Calculated properties

With r²SCAN on HSE06 geometries, we obtain for S substituting for C neighboring vanadium substituting for Si in 4H-silicon carbide (4H polytype, charge +2, spin 1/2, on the quasi-cubic site of C and the quasi-cubic site of Si, about Cs symmetry, nucleus: Si with 4 C at 1.87 to 1.90 Å, 3.19 Å from the atom with the most spin, mean of 2 alike) (remark: the isotropic part lacks core polarization) an isotropic ²⁹Si hyperfine coupling a of -7.96 MHz and an axial ²⁹Si hyperfine coupling b (A∥ = a + 2b) of -0.55 MHz.
Calculations on cubic SrTiO3 (Pm-3m) with H/(H+O) = 4.17% (2.1×10²¹ cm⁻³) (neutral dopants in a periodic supercell, undoped r2SCAN lattice parameters, without SOC) with LAK on r²SCAN geometries (remark: not checked against measurements) yield a Fermi level above the conduction band edge (undoped host with as many electrons in jellium) of 0.221 eV.
With HSE06 on r²SCAN geometries, we obtain for cubic barium stannate (BaSnO3) [Pm-3m] (cubic perovskite phase, loaded in tension along [111] under uniaxial-stress conditions) (remark: past the first instability in r2SCAN; on a coarse k-mesh that may miss the band edges) a band gap (at r2SCAN's highest stress) of 0.00 eV.
Calculations on the reaction WCl4* → WCl3* + Cl* (further dissociation; following WCl5 → WCl4* + Cl*; the grafted W is bonded to four Rh of the surface) on bare Rh(111) (0.99 nm² cell) with rev-vdW-DF2//r²SCAN+rVV10 (remark: not checked against measurements; its electronic state is in doubt; r2SCAN+rVV10's magnetism here may be an artefact) yield an activation barrier of 0.21 eV.
With DFT-PBEsol, we obtain for the band of the W-O stretch of O bonded to Mo and W (mixed with the Mo-O stretch of O bonded to Mo and W; one mode per cell) at the reacting site after the step MoOCl4 → MoOCl3* + Cl* on bare W(110) surface (cell area 1.1 nm²) (remark: the product may have lower forms) a mean length of the stretching bonds of 1.896 Å.
With r²SCAN with a full core hole, we obtain for an O atom (neighbours Zn at 1.92 Å (which has 4 O), In at 2.09 Å (6 O), In at 2.13 Å (5 O)) in amorphous In-Zn-O with In:Zn = 1:1 (quenched sample no. 7, free of defects, convolved with a 1 eV broadening function, energies calibrated on the observed peak of ZnO) (remark: such values missed their lab check; a learned potential made the glass) an onset of the O K-edge absorption (where the cross-section reaches 0.25 Mb) of 531.22 eV, a centroid of the O K-edge absorption (over 528 to 548 eV) of 538.43 eV, a peak energy of the O K-edge absorption (1st of 4 peaks) of 533.1 eV, a peak energy of the O K-edge absorption (2nd of 4 peaks) of 536.3 eV, a peak energy of the O K-edge absorption (3rd of 4 peaks) of 538.1 eV and a peak energy of the O K-edge absorption (4th of 4 peaks) of 543.4 eV.
Calculations on a recoiling Si atom in SiGe [F-43m] (bonded to 4 Ge, 144-atom cell at 0 K, kicked along [-1 0.15 0.55], 46° from pointing at a bonded neighbour, on a line that passes 1.1 Å from the Ge atom 4.5 Å ahead) with r²SCAN molecular dynamics yield a greatest kinetic energy of any other atom (after a recoil of 20.6 eV) of 4.4 eV, a greatest kinetic energy of any other atom (after a recoil of 24.8 eV) of 7.1 eV, a greatest kinetic energy of any other atom (after a recoil of 27.1 eV) of 8.6 eV, a greatest kinetic energy of any other atom (after a recoil of 29.7 eV) of 10.4 eV, a greatest kinetic energy of any other atom (after a recoil of 35.7 eV) of 14.6 eV and a greatest kinetic energy of any other atom (after a recoil of 42.8 eV) of 19.7 eV.
With r²SCAN+rVV10, we obtain for the ligand transfer F* + SiCl(CH3)3 → Cl* + SiF(CH3)3, which hands Cl to a top Sc atom (originally bonded to 5 F) on ScF3(100), fivefold site (1.62 nm² surface cell) (remark: this method missed its lab check on barriers; a more strongly bound state lies off this path) an overall barrier (largest rise from any state to a later one, desorption included) of 0.88 eV.
Calculations on antipolar Pbca-Hf0.5Zr0.5O2 with 9.38% of the host cations replaced by aluminum and 9.38% by vanadium (fully relaxed Hf13Zr13Al3V3O64 supercell, one special quasi-random structure) with HSE06 on r²SCAN+rVV10 geometries (remark: not checked against measurements) yield an energy relative to the polar Pca21 phase of 52.6 meV per formula unit.
Calculations on a C atom (in C3H9Si; bonded to 3 H and Si; one of 3 alike) of reacted SiMe3F (split into C3H9Si (on O) and F (on Hf)) on hydroxylated m-HfO2(-111) with terminal and bridging OH coverages of 2.3 and 2.3 nm⁻² (θ = 0.76 nm⁻²) with r²SCAN on r²SCAN+rVV10 geometries (remark: other products may be lower) yield a Bader charge of C (ground state) of -0.72 e, a Bader charge of C (with the core hole, counting its charge) of -1.38 e, an adsorbate's gain of Bader electrons with the core hole (which overstates the charge transfer) of 0.09 and a range of the initial-state C 1s shifts over the like atoms (highest less lowest) of 0.39 eV.
With ωB97M-V//r²SCAN+rVV10, we obtain for the ligand transfer F* + SnCl2 → Cl* + SnFCl, which hands Cl to a top Li atom (originally bonded to 5 F) on LiF(100) surface (1.18 nm² surface cell) (remark: not checked against measurements; the product has a lower form) a reaction energy (from the separated reactants to the separated products) of 2.16 eV.
Calculations on the gas-phase dissociative ionization e⁻ + Ti(OMe)4(OMe2) → Ti(OMe)4 + Me2O⁺ + 2 e⁻ with B2GP-PLYP-D3(BJ)//ωB97X-D3(BJ) (remark: not checked against measurements) yield a thermochemical threshold energy at 0 K of 10.21 eV.
Calculations on a complex of one oxygen vacancy and 2 hydrogen atoms near the interface of SiO2 on the polar surfaces of GaN (interface 1 between GaN (Ga face, (0001)) and amorphous SiO2, 2.5 Å into the SiO2) with HISS (remark: one site in one model; the defect moves or rebonds away from this site; the same calculation in HSE06 missed its lab check) yield a transition level above valence band of GaN (+2/0) of 2.40 eV.
Calculations on the reaction Al(C2H5)3* → Al(C2H5)2* + C2H5* on Al-terminated γ-TiAl(110) precovered with 17.5 F per nm² (surface cell area 1.37 nm²) with harmonic transition-state theory on r²SCAN+rVV10//rev-vdW-DF2 (remark: the same calculation in rev-vdW-DF2 missed its lab check on clean surfaces' barriers; the layer has a lower arrangement that the search missed; the barrier may be too high, as the path starts above the reactants' lowest state; the surface itself rearranges; the search may have missed a lower arrangement of the layer; may include a further rebuilding of the surface; any barrier to entering the layer is left out; the slab's lower magnetic state isn't used; may be too fast, as any rise to the separated fragments isn't counted) yield a log10 of the reaction probability per collision from the gas (300 °C, if the layer doesn't block it) of -3.4.
Calculations on the removal of one surface atom as AlI3(g) on initially clean Al(100) after adsorption of 12.6 I atoms per nm² (1.27 nm² surface cell) with RPBE//r²SCAN+rVV10 (remark: not checked against measurements; a lower structure may exist; a rebuilt layer, which a real surface needn't reach; an upper bound) yield a removal energy (at the easiest site found, with any ligands taken from the surface) of -1.35 eV.
With r²SCAN+rVV10, we obtain for interstitial H in galena (PbS) [Fm-3m] a distance from the H atom to its nearest neighbour, S (charge +1) of 1.37 Å and a distance from the H atom to its nearest neighbour, Pb (charge -1) of 2.21 Å.